Relaxed structures from a DFT study of these cases:
- an O vacancy with added 2 H near the interface of Al2O3 on Ga-terminated GaAs(001)
- an O vacancy near the interface of Al2O3 on Ga-terminated GaAs(001)

They can include metastable forms and reference structures, such as a clean host or a free molecule. Learned potentials proposed many of the starting structures, and made any amorphous part.

A periodic cell (Al56As48Ga56H4O94), relaxed in r2SCAN:
258
Lattice="11.3358 0 0 0 11.3358 0 -0.0466 0.1965 31.2178" pbc="T T T"
Ga 8.658 8.702 0.18
Ga 2.568 8.821 0.249
Ga 8.163 2.747 0.278
O 1.756 4.111 0.26
Ga 5.789 5.496 0.347
Ga 0.12 11.253 0.326
Ga 5.266 0.474 0.51
Ga 2.865 2.911 0.998
As 9.818 4.287 1.388
As 1.263 7.145 1.481
As 7.064 7.258 1.489
As 4.104 10.049 1.708
As 9.895 10.052 1.751
As 1.339 1.33 1.909
As 6.972 1.45 1.884
As 4.374 4.433 1.978
Ga 8.46 5.728 2.923
Ga 11.221 2.952 2.997
Ga 2.693 5.832 3.049
Ga 5.609 8.593 3.007
Ga 11.297 8.522 3.059
Ga 8.45 0.029 3.21
Ga 5.706 2.949 3.345
Ga 2.782 11.338 3.296
As 1.332 4.327 4.45
As 9.853 7.106 4.442
As 9.855 1.543 4.506
As 4.171 7.208 4.461
As 7.002 9.935 4.532
As 4.205 1.486 4.612
As 7.144 4.415 4.57
As 1.328 9.908 4.579
Ga 11.265 0.076 5.914
Ga 2.741 2.921 5.94
Ga 11.27 5.724 5.9
Ga 5.596 5.778 5.895
Ga 8.446 8.508 5.911
Ga 5.625 0.049 5.982
Ga 8.483 2.929 5.973
Ga 2.79 8.554 5.967
As 7.051 1.493 7.346
As 4.2 4.335 7.314
As 1.363 7.123 7.332
As 9.861 9.964 7.306
As 1.347 1.469 7.35
As 9.889 4.324 7.371
As 7.015 7.137 7.357
As 4.195 9.97 7.371
Ga 5.606 2.9 8.746
Ga 11.292 8.561 8.74
Ga 8.466 11.386 8.734
Ga 11.277 2.887 8.775
Ga 2.789 5.729 8.75
Ga 8.431 5.705 8.775
Ga 5.611 8.559 8.783
Ga 2.769 11.377 8.777
As 1.382 4.303 10.137
As 9.872 7.136 10.141
As 7.062 9.976 10.144
As 4.215 1.452 10.15
As 9.859 1.452 10.173
As 7.013 4.289 10.204
As 4.179 7.151 10.189
As 1.362 9.948 10.203
Ga 2.772 2.86 11.528
Ga 11.31 5.727 11.542
Ga 8.419 2.827 11.612
Ga 5.592 5.74 11.605
Ga 8.468 8.553 11.554
Ga 5.652 11.37 11.564
Ga 11.284 11.392 11.603
Ga 2.768 8.527 11.67
As 4.125 4.29 12.936
As 9.928 4.25 12.909
As 1.393 1.471 12.977
As 7.044 7.184 12.977
As 9.869 9.947 12.995
As 4.26 9.985 13.002
As 7.008 1.403 13.074
As 1.319 7.084 13.065
Ga 8.53 5.707 14.228
Ga 2.852 0.095 14.391
Ga 0.009 2.907 14.405
Ga 5.5 2.892 14.353
Ga 2.652 5.528 14.467
Ga 5.625 8.565 14.477
Ga 11.3 8.614 14.472
Ga 8.435 11.244 14.479
As 7.069 4.317 15.544
As 4.215 6.95 15.662
As 9.934 1.385 15.762
As 9.802 7.094 15.785
As 1.672 9.851 15.773
As 4.099 1.632 15.929
As 1.146 4.308 16.01
As 7.018 9.932 16.073
Ga 0.399 0.184 16.885
Ga 8.294 2.775 16.855
Ga 5.691 5.625 17.023
Ga 5.759 0.399 17.176
Ga 8.062 7.955 17.266
Ga 2.362 2.774 17.495
Ga 3.043 8.025 17.47
O 6.996 1.737 17.869
H 4.978 4.6 18.008
H 0.128 4.793 17.963
O 6.641 6.965 17.976
Ga 10.89 7.242 17.996
O 1.367 1.231 18.195
O 8.744 3.599 18.437
O 11.271 10.445 18.422
O 4.575 8.534 18.57
H 10.349 10.374 18.686
O 4.735 11.289 18.687
O 9.197 7.805 18.827
O 11.234 5.033 18.902
O 2.749 3.91 19.005
Al 1.356 8.43 19.255
Al 7.533 2.431 19.473
Al 5.832 7.618 19.528
O 2.242 10.006 19.552
Al 1.12 11.412 19.626
Al 9.972 3.815 19.723
Al 4.071 9.806 19.726
O 6.399 3.797 20.049
Al 4.354 4.112 20.008
Al 5.216 0.847 20.088
Al 1.377 4.683 20.131
O 4.838 6.028 20.158
O 6.922 0.786 20.317
O 1.84 6.846 20.285
O 9.075 2.336 20.397
O 0.293 3.151 20.398
O 7.253 6.927 20.505
O 6.13 9.355 20.483
Al 8.809 7.712 20.555
O 4.337 2.292 20.678
O 0.147 8.662 20.662
O 10.87 11.341 20.737
O 9.036 4.944 20.841
Al 7.216 5.196 20.814
O 8.792 9.413 21.047
O 1.849 0.952 21.073
Al 3.457 6.716 21.059
O 3.915 8.44 21.081
Al 7.353 10.532 21.212
O 4.312 11.058 21.172
O 2.966 4.761 21.258
Al 9.718 1.148 21.405
Al 0.491 7.111 21.511
Al 10.465 9.81 21.546
O 0.294 5.329 21.586
Al 3.422 1.201 21.806
Al 0.88 2.24 21.752
O 9.897 7.17 22.016
Al 5.05 9.298 22.21
O 8.55 0.253 22.252
Al 9.969 5.281 22.382
O 6.737 5.205 22.53
O 10.754 1.837 22.676
O 2.123 2.838 22.866
O 3.525 6.608 22.917
O 6.48 10.347 22.871
Al 2.928 4.557 23.05
O 6.033 7.893 23.047
O 1.026 7.664 23.105
O 6.658 2.127 23.266
O 9.015 3.866 23.298
Al 5.383 6.213 23.336
O 10.756 9.735 23.304
O 3.973 0.892 23.454
Al 7.224 3.804 23.513
O 4.584 4.419 23.61
O 3.709 9.44 23.554
Al 7.643 0.365 23.777
Al 2.631 7.969 23.84
Al 10.612 7.65 23.873
Al 9.828 2.486 24.041
O 10.609 5.839 24.007
Al 7.118 8.901 24.097
O 1.487 0.725 24.292
Al 5.323 1.641 24.285
Al 3.072 10.924 24.443
Al 0.372 10.702 24.467
Al 1.532 2.624 24.647
O 1.991 4.521 24.593
O 8.235 10.219 24.607
O 8.783 7.839 24.68
O 8.744 1.419 24.857
O 11.147 3.124 24.982
O 1.758 9.701 24.998
O 5.282 6.308 25.085
O 6.404 0.525 25.224
O 6.797 4.229 25.155
Al 4.984 4.479 25.404
Al 10.874 4.848 25.408
O 4.651 2.675 25.514
O 2.336 7.228 25.517
Al 9.468 9.414 25.539
O 11.008 8.197 25.599
O 6.093 8.981 25.629
O 10.613 10.8 25.835
O 3.972 11.415 25.931
Al 2.238 5.509 26.069
O 9.381 5.159 26.326
Al 5.841 7.357 26.348
Al 1.322 8.503 26.254
Al 7.784 1.167 26.438
O 2.02 2.341 26.395
Al 5.636 10.549 26.387
Al 8.951 7.116 26.523
Al 3.693 1.748 26.613
Al 7.591 4.589 26.716
O 3.751 4.884 26.657
O 0.607 5.28 26.762
O 7.326 6.524 26.811
O 7.916 2.803 27.044
O 8.853 8.923 27.114
O 4.612 7.254 27.597
Al 10.543 11.118 27.567
O 6.685 11.503 27.62
O 9.077 0.709 27.804
Al 0.858 2.324 27.798
O 6.043 4.545 27.801
O 2.083 9.052 27.767
O 4.812 9.862 27.855
O 0.705 0.579 28.034
O 10.669 3.184 27.999
O 9.933 6.935 28.012
Al 10.395 5.196 28.116
O 4.343 1.687 28.225
Al 4.501 5.558 28.275
Al 9.007 2.673 28.437
Al 3.737 8.553 28.401
O 11.001 9.718 28.51
O 8.618 4.534 28.748
Al 9.648 8.568 28.786
Al 4.813 11.324 28.799
Al 1.418 10.371 28.939
O 1.863 2.864 29.136
O 2.995 5.433 29.087
Al 7.686 11.466 29.234
Al 6.94 4.862 29.301
O 3.012 11.312 29.317
Al 3.134 1.74 29.553
O 0.089 5.357 29.599
O 5.66 6.025 29.747
O 8.422 9.854 29.723
Al 1.71 4.605 29.806
O 8.278 1.859 29.88
O 3.511 8.498 30.076
O 6.005 11.457 30.094
H 10.764 0.947 30.399
O 9.783 7.738 30.481
O 1.163 10.137 30.714
O 6.899 4.221 30.931
O 3.953 1.986 31.065
Ga 10.851 6.271 31.159

A periodic cell (Al56As48Ga56H4O94), relaxed in r2SCAN:
258
Lattice="11.3358 0 0 0 11.3358 0 -0.0466 0.1965 31.2178" pbc="T T T"
Ga 8.654 8.693 0.18
Ga 8.161 2.737 0.282
O 1.744 4.094 0.266
Ga 5.787 5.49 0.349
Ga 2.57 8.812 0.254
Ga 0.121 11.244 0.33
Ga 5.264 0.465 0.509
Ga 2.862 2.898 0.999
As 9.816 4.279 1.393
As 1.26 7.137 1.484
As 7.062 7.251 1.494
As 4.104 10.042 1.714
As 9.891 10.043 1.752
As 1.337 1.32 1.915
As 6.967 1.441 1.887
As 4.37 4.424 1.976
Ga 8.458 5.721 2.925
Ga 11.219 2.945 2.998
Ga 2.69 5.822 3.05
Ga 5.608 8.585 3.011
Ga 11.293 8.514 3.059
Ga 8.447 0.021 3.211
Ga 5.702 2.942 3.344
Ga 2.78 11.329 3.3
As 9.851 7.099 4.446
As 9.851 1.536 4.507
As 1.329 4.32 4.453
As 4.169 7.2 4.461
As 7 9.929 4.536
As 4.203 1.48 4.616
As 7.139 4.408 4.57
As 1.322 9.901 4.581
Ga 11.26 0.07 5.914
Ga 2.738 2.915 5.943
Ga 11.268 5.717 5.903
Ga 5.594 5.771 5.896
Ga 8.444 8.502 5.915
Ga 5.623 0.044 5.984
Ga 8.479 2.922 5.971
Ga 2.785 8.545 5.963
As 7.048 1.489 7.35
As 4.198 4.33 7.318
As 1.363 7.117 7.334
As 9.858 9.961 7.312
As 1.341 1.464 7.352
As 9.884 4.317 7.371
As 7.01 7.131 7.36
As 4.186 9.964 7.367
Ga 11.295 8.557 8.74
Ga 8.462 11.383 8.739
Ga 5.604 2.895 8.75
Ga 11.27 2.882 8.776
Ga 2.789 5.726 8.755
Ga 8.429 5.7 8.776
Ga 5.599 8.553 8.778
Ga 2.764 11.371 8.773
As 4.207 1.445 10.148
As 1.378 4.299 10.136
As 9.874 7.133 10.135
As 7.039 9.978 10.136
As 9.859 1.446 10.183
As 7.012 4.285 10.208
As 4.176 7.149 10.2
As 1.364 9.945 10.209
Ga 2.762 2.85 11.523
Ga 11.313 5.728 11.542
Ga 8.452 8.553 11.523
Ga 8.417 2.825 11.619
Ga 5.591 5.734 11.613
Ga 5.637 11.369 11.57
Ga 11.286 11.384 11.613
Ga 2.768 8.529 11.682
As 4.116 4.277 12.929
As 9.933 4.252 12.905
As 1.396 1.465 12.992
As 7.06 7.184 12.967
As 9.829 9.948 12.971
As 4.263 9.981 13.03
As 6.993 1.401 13.074
As 1.315 7.091 13.074
Ga 8.549 5.718 14.232
Ga 2.897 0.135 14.418
Ga 0.01 2.917 14.41
Ga 5.486 2.887 14.361
Ga 11.208 8.58 14.441
Ga 2.653 5.522 14.461
Ga 5.69 8.589 14.482
Ga 8.419 11.245 14.48
As 7.078 4.314 15.52
As 4.325 6.889 15.588
As 9.871 1.437 15.743
As 1.466 9.988 15.673
As 9.85 7.032 15.827
As 4.114 1.636 15.974
As 1.157 4.318 16.01
As 7.077 9.909 16.111
Ga 8.269 2.8 16.868
Ga 0.232 0.266 16.955
Ga 5.767 5.614 17.029
Ga 5.793 0.379 17.189
Ga 8.166 7.908 17.341
Ga 2.339 2.8 17.522
Ga 3.242 7.839 17.464
O 6.991 1.748 17.893
H 5.006 4.633 18.001
H 0.122 4.827 17.958
O 6.698 6.958 18.002
Ga 11.006 7.202 18.054
Al 1.346 9.161 18.101
O 1.283 1.322 18.193
O 8.741 3.622 18.443
O 0.036 10.405 18.414
O 4.599 8.449 18.61
O 4.791 11.232 18.688
O 11.212 5.167 18.864
O 9.308 7.655 18.918
O 2.769 3.945 18.998
O 2.294 10.097 19.357
Al 7.511 2.443 19.49
Al 5.863 7.58 19.563
Al 1.072 11.432 19.602
Al 9.957 3.878 19.731
Al 4.042 9.76 19.725
H 11.211 8.912 19.846
Al 5.206 0.807 20.096
O 6.379 3.797 20.067
Al 4.343 4.088 20.051
Al 1.41 4.782 20.149
O 4.842 6.033 20.183
O 0.286 3.22 20.335
O 1.821 6.657 20.291
O 6.917 0.771 20.353
O 9.027 2.41 20.44
O 7.251 6.917 20.54
O 6.075 9.327 20.498
Al 8.829 7.644 20.624
O 4.333 2.258 20.668
O 10.83 11.376 20.738
Al 7.202 5.189 20.839
O -0.004 8.756 20.799
O 9.028 4.985 20.86
O 1.818 0.974 21.042
Al 3.429 6.722 21.041
O 3.832 8.454 21.102
O 8.704 9.352 21.07
Al 7.312 10.496 21.199
O 4.273 11.037 21.172
O 3.016 4.683 21.285
Al 9.706 1.205 21.388
Al 0.536 7.114 21.463
O 0.273 5.32 21.629
Al 0.872 2.299 21.699
Al 10.257 9.966 21.673
Al 3.389 1.192 21.801
O 9.889 7.153 22.074
O 8.64 0.171 22.248
Al 5.014 9.297 22.21
Al 9.972 5.287 22.42
O 6.728 5.198 22.549
O 10.75 1.904 22.644
O 2.115 2.816 22.861
O 3.52 6.587 22.912
O 6.474 10.359 22.86
O 6.012 7.894 23.048
Al 2.941 4.527 23.06
O 1.03 7.697 23.064
O 6.679 2.107 23.26
O 9.008 3.88 23.323
Al 5.368 6.206 23.338
O 3.966 0.885 23.45
O 10.715 9.735 23.372
Al 7.22 3.796 23.527
O 4.593 4.4 23.627
O 3.705 9.433 23.572
Al 7.654 0.344 23.765
Al 2.631 7.954 23.823
Al 10.627 7.639 23.864
Al 9.832 2.494 24.042
O 10.634 5.836 24.042
Al 7.111 8.88 24.103
O 1.478 0.715 24.299
Al 5.328 1.625 24.277
Al 3.068 10.917 24.449
Al 0.371 10.695 24.507
Al 1.527 2.605 24.644
O 2 4.493 24.599
O 8.227 10.2 24.602
O 8.774 7.822 24.692
O 8.755 1.403 24.841
O 11.148 3.11 24.998
O 1.758 9.7 25.02
O 5.283 6.297 25.09
O 6.411 0.513 25.219
O 6.8 4.215 25.169
Al 4.989 4.465 25.416
Al 10.88 4.834 25.429
O 4.663 2.657 25.515
O 2.33 7.21 25.501
Al 9.473 9.401 25.53
O 11.012 8.187 25.599
O 6.091 8.967 25.634
O 10.602 10.794 25.859
O 3.976 11.406 25.932
Al 2.242 5.492 26.065
O 9.384 5.143 26.341
Al 1.325 8.484 26.255
Al 7.785 1.154 26.432
O 2.022 2.323 26.396
Al 5.841 7.344 26.355
Al 5.636 10.538 26.385
Al 8.95 7.107 26.523
Al 3.697 1.738 26.613
Al 7.595 4.576 26.727
O 3.753 4.871 26.666
O 0.618 5.265 26.777
O 7.326 6.511 26.822
O 7.923 2.788 27.043
O 8.859 8.915 27.114
O 4.608 7.24 27.602
Al 10.536 11.102 27.587
O 6.682 11.493 27.618
O 9.071 0.696 27.816
Al 0.859 2.31 27.798
O 6.045 4.529 27.811
O 2.081 9.03 27.773
O 4.812 9.85 27.855
O 0.702 0.565 28.044
O 10.669 3.17 28.007
O 9.931 6.923 28.015
Al 10.392 5.184 28.124
O 4.343 1.677 28.227
Al 4.503 5.545 28.283
Al 9.008 2.657 28.441
Al 3.737 8.542 28.406
O 11.001 9.704 28.528
O 8.618 4.519 28.755
Al 9.646 8.554 28.787
Al 4.813 11.313 28.796
Al 1.419 10.357 28.943
O 1.862 2.851 29.138
O 3.007 5.411 29.11
Al 7.683 11.456 29.233
Al 6.941 4.853 29.308
O 3.013 11.299 29.316
Al 3.133 1.727 29.553
O 0.089 5.347 29.604
O 8.417 9.842 29.725
Al 1.708 4.59 29.811
O 5.668 6.022 29.75
O 8.274 1.849 29.886
O 3.515 8.487 30.083
O 6.003 11.447 30.095
H 10.763 0.939 30.406
O 9.777 7.726 30.485
O 1.167 10.13 30.721
O 6.898 4.214 30.939
O 3.949 1.974 31.067
Ga 10.849 6.261 31.163

A periodic cell (Al56As48Ga56H4O94), relaxed in r2SCAN:
258
Lattice="11.3358 0 0 0 11.3358 0 -0.0466 0.1965 31.2178" pbc="T T T"
Ga 8.643 8.691 0.174
Ga 8.148 2.743 0.287
O 1.731 4.102 0.262
Ga 5.771 5.498 0.344
Ga 2.568 8.814 0.257
Ga 0.111 11.246 0.323
Ga 5.254 0.471 0.513
Ga 2.846 2.905 0.997
As 9.798 4.291 1.391
As 1.241 7.147 1.481
As 7.04 7.264 1.489
As 4.085 10.056 1.719
As 9.87 10.055 1.743
As 1.313 1.333 1.91
As 6.947 1.457 1.893
As 4.348 4.438 1.97
Ga 8.435 5.737 2.917
Ga 11.197 2.96 2.994
Ga 2.667 5.835 3.044
Ga 5.587 8.6 3.008
Ga 11.269 8.528 3.051
Ga 8.426 0.033 3.205
Ga 5.676 2.959 3.342
Ga 2.755 11.345 3.298
As 1.3 4.341 4.449
As 9.82 7.12 4.439
As 9.822 1.556 4.502
As 4.139 7.219 4.456
As 6.972 9.949 4.532
As 4.171 1.502 4.611
As 7.111 4.431 4.564
As 1.29 9.92 4.574
Ga 11.227 0.09 5.906
Ga 2.705 2.937 5.936
Ga 11.234 5.741 5.895
Ga 5.562 5.793 5.888
Ga 8.412 8.524 5.908
Ga 5.59 0.066 5.977
Ga 8.446 2.945 5.963
Ga 2.751 8.565 5.955
As 1.302 1.49 7.343
As 7.008 1.519 7.342
As 4.159 4.358 7.308
As 1.318 7.149 7.328
As 9.818 9.99 7.304
As 9.848 4.341 7.363
As 6.972 7.158 7.351
As 4.145 9.992 7.357
Ga 8.421 0.079 8.728
Ga 5.56 2.926 8.741
Ga 2.739 5.75 8.738
Ga 11.252 8.595 8.737
Ga 2.723 0.065 8.765
Ga 11.227 2.902 8.769
Ga 8.394 5.731 8.762
Ga 5.553 8.58 8.763
As 4.154 1.485 10.142
As 1.332 4.322 10.124
As 9.833 7.167 10.127
As 6.987 10.015 10.116
As 9.811 1.475 10.181
As 6.971 4.321 10.19
As 4.115 7.182 10.176
As 1.311 9.997 10.211
Ga 2.703 2.879 11.527
Ga 11.27 5.752 11.526
Ga 8.399 8.594 11.498
Ga 5.587 0.072 11.551
Ga 11.236 0.098 11.635
Ga 8.37 2.864 11.606
Ga 5.535 5.768 11.574
Ga 2.71 8.565 11.659
As 4.081 4.306 12.908
As 9.866 4.308 12.897
As 6.979 7.232 12.916
As 1.321 1.545 13.037
As 4.19 10.032 12.999
As 9.774 9.972 12.965
As 6.936 1.448 13.056
As 1.268 7.119 13.051
Ga 8.46 5.787 14.189
Ga 2.81 0.15 14.409
Ga 5.423 2.915 14.364
Ga 2.653 5.583 14.424
Ga 5.63 8.647 14.426
Ga 11.121 8.559 14.425
Ga 8.385 11.323 14.445
Ga 11.269 3.041 14.464
As 7.027 4.343 15.49
As 4.314 6.945 15.572
As 1.402 9.948 15.64
As 9.83 1.486 15.763
As 9.768 7 15.818
As 4.024 1.655 15.966
As 7.007 9.989 16.038
As 1.185 4.461 16.058
Ga 0.167 0.204 16.917
Ga 8.203 2.848 16.874
Ga 5.771 5.675 17.019
Ga 5.708 0.407 17.198
Ga 8.1 8.027 17.198
Ga 3.282 7.963 17.437
Ga 2.285 2.802 17.554
Ga 0.183 6.473 17.665
O 6.925 1.763 17.885
H 5.003 4.731 18.011
O 6.726 7.034 17.963
Al 1.224 9.011 18.063
O 1.232 1.252 18.162
O 8.66 3.68 18.441
O 11.28 10.295 18.355
O 4.614 8.464 18.65
O 4.701 11.206 18.692
H 9.846 8.894 18.759
O 9.19 8.177 18.881
O 2.796 3.885 19.016
O 11.215 5.137 19.003
O 2.14 9.969 19.446
Al 7.511 2.417 19.483
Al 5.92 7.596 19.575
Al 1.007 11.41 19.571
Al 10 3.88 19.653
Al 3.94 9.724 19.751
Al 5.201 0.741 20.104
O 6.368 3.76 20.095
Al 4.374 4.014 20.085
Al 1.357 4.736 20.116
O 4.937 6.064 20.213
O 6.913 0.72 20.323
O 9.096 2.309 20.297
O 0.31 3.144 20.324
O 1.852 6.596 20.317
O 7.381 6.864 20.442
H 1.065 9.104 20.482
Al 8.865 7.711 20.621
O 6.172 9.267 20.551
O 4.344 2.194 20.684
O 10.839 11.311 20.724
Al 7.241 5.154 20.834
O 0.227 8.705 20.827
O 9.048 4.868 20.895
O 1.817 0.923 21.025
Al 3.474 6.667 21.04
O 3.825 8.431 21.113
O 8.802 9.358 21.221
O 4.258 10.972 21.174
O 3.108 4.66 21.281
Al 7.363 10.495 21.252
Al 9.718 1.169 21.364
Al 0.571 7.003 21.508
Al 0.892 2.27 21.697
O 0.371 5.2 21.75
Al 10.439 9.865 21.663
Al 3.377 1.157 21.814
O 10.003 7.117 21.953
Al 5.035 9.268 22.209
O 8.581 0.257 22.256
Al 10.012 5.211 22.407
O 6.766 5.194 22.548
O 10.766 1.856 22.631
O 2.163 2.766 22.845
O 3.553 6.558 22.916
O 6.473 10.344 22.884
Al 2.971 4.496 23.044
O 6.042 7.87 23.047
O 1.061 7.62 23.119
O 6.676 2.102 23.279
O 9.024 3.835 23.34
Al 5.396 6.182 23.337
O 3.991 0.837 23.449
O 10.781 9.721 23.387
Al 7.234 3.784 23.535
O 4.625 4.377 23.627
O 3.72 9.394 23.586
Al 7.658 0.357 23.786
Al 2.672 7.901 23.839
Al 10.677 7.619 23.897
Al 9.85 2.446 24.034
O 10.592 5.825 24.04
Al 7.122 8.888 24.095
O 1.507 0.701 24.304
Al 5.329 1.61 24.284
Al 0.405 10.687 24.539
Al 3.096 10.885 24.463
Al 1.552 2.588 24.639
O 2.032 4.461 24.586
O 8.248 10.198 24.594
O 8.814 7.821 24.676
O 8.766 1.393 24.871
O 11.167 3.09 24.977
O 5.287 6.286 25.09
O 1.785 9.698 25.064
O 6.421 0.507 25.236
O 6.808 4.206 25.176
Al 4.997 4.452 25.416
Al 10.866 4.807 25.418
O 4.66 2.644 25.516
O 2.356 7.188 25.524
Al 9.488 9.398 25.526
O 11.038 8.175 25.622
O 6.107 8.961 25.634
O 10.612 10.791 25.868
O 3.993 11.394 25.945
Al 2.249 5.463 26.057
Al 5.848 7.337 26.349
Al 1.354 8.465 26.275
Al 7.79 1.153 26.448
O 2.028 2.311 26.4
O 9.387 5.127 26.35
Al 5.65 10.528 26.397
Al 8.962 7.102 26.516
Al 3.701 1.726 26.62
Al 7.598 4.571 26.731
O 3.761 4.854 26.669
O 0.62 5.24 26.755
O 7.338 6.508 26.81
O 7.92 2.785 27.062
O 8.866 8.909 27.107
O 4.618 7.235 27.602
Al 10.539 11.098 27.596
O 6.684 11.49 27.634
O 9.074 0.692 27.83
Al 0.861 2.304 27.798
O 6.052 4.531 27.815
O 2.092 9.014 27.799
O 4.825 9.839 27.868
O 0.706 0.559 28.049
O 10.67 3.162 28.009
O 9.937 6.917 28.012
Al 10.391 5.175 28.119
O 4.348 1.674 28.234
Al 4.507 5.54 28.278
Al 3.753 8.531 28.424
Al 9.01 2.655 28.455
O 11.004 9.698 28.534
O 8.624 4.517 28.771
Al 9.647 8.548 28.783
Al 4.821 11.309 28.801
Al 1.423 10.352 28.947
O 1.864 2.849 29.138
O 3.012 5.41 29.11
Al 7.685 11.456 29.244
Al 6.945 4.857 29.313
O 3.019 11.294 29.319
Al 3.134 1.723 29.553
O 0.091 5.348 29.596
O 5.67 6.029 29.747
O 8.414 9.838 29.721
Al 1.709 4.591 29.806
O 8.274 1.849 29.9
O 3.533 8.48 30.103
O 6.003 11.447 30.107
H 10.759 0.935 30.392
O 9.767 7.721 30.482
O 1.167 10.134 30.724
O 6.885 4.218 30.943
O 3.938 1.978 31.072
Ga 10.844 6.258 31.154
